Computed values

Task: estimate the PBEsol result for TlSrSCl (R3m).
Answer: bulk modulus 21 GPa